Calculated properties

Compound & System & Functional & Remark & Interaction energy (1.8 Å apart) [eV] & Interaction energy (2 Å apart) [eV] \\
\hline
isolated neutral P–Br diatomic system & lowest electronic state found, relative to the separate atoms & scalar-relativistic ωB97M-V & not checked against measurements & -0.928 & -2.617 \\